Simulation summary

Formula; Space group; System; Method; Remark; Result
clean MgO(100) slab; -; "C atom (bonded to 3 H and N; one of 4 alike) of intact adsorbed W(NtBu)2(NMe2)2, 0.57 nm⁻² coverage"; r2SCAN+rVV10; -; "shortest C–H bond 1.09 Å; longest C-H bond distance 1.10 Å; length of the C–N bond 1.46 Å; height h above the top non-H atom of the adsorbate-free slab 2.9 Å"
HZO (HfZrO₄); Pc, No. 7; substitutional sulfur impurity at the oxygen site, on the O sublattice with 2 Hf and 2 Zr neighbours, average bond length 2.19 Å, total magnetization 1 μB for q = +5 and 0 μB for q = +4, in a metastable structure at q = +5; r²SCAN; "it has rearranged away from the named sites; one charge is never the lowest (negative U); an unsure charge correction; one charge would lose its carrier to a band; a lower structure may be missing; such values missed their lab check"; "accepting-mode phonon energy ħΩ for charge state +5, along the +5/+4 configuration coordinate 27 meV; E_rel (q = +4, from the q = +5 geometry) 0.83 eV; Huang–Rhys S of the final charge state +4 after a vertical transition at the geometry of charge state +5 20; accepting-mode phonon energy ħΩ for charge state +4, along the +5/+4 configuration coordinate 32 meV; emission FWHM at 0 K for electron capture in charge state +5 0.50 eV"
W(110)-(2×1)-O, 0.5 ML O in threefold hollow sites; -; recoil ejection of W from the surface, kick along the outward normal to W, 10 W-W and 1 W-O bonds to the surface, 1.20 Å below the highest atom, 1.13 nm² cell at 0 K, one trajectory at 11.22 eV recoil; r2SCAN molecular dynamics; -; "surface-normal KE of W (t = 16.01 fs) 9.63 eV; surface-normal KE of W (t = 33.68 fs) 7.60 eV; surface-normal KE of W (t = 51.68 fs) 6.13 eV; surface-normal KE of W (t = 72.68 fs) 4.64 eV; surface-normal KE of W (t = 96.68 fs) 3.63 eV; surface-normal KE of W (t = 123.68 fs) 2.36 eV"
bare rutile SnO2(110); -; ordered monolayer of the alcohol C10H5F17O (R-OH → RO* + H*, R = 1H,1H,2H,2H-perfluorodecyl, H* on a surface anion), 3.11 molecules per nm², 2 per cell; r2SCAN+rVV10 on rev-vdW-DF2 geometries; "this kind of calculation missed its lab check; sensitive to the slab's thickness; such changes were mostly too negative"; coating-induced work function change Δφ from the vacuum level shift under flat-band conditions 0.08 eV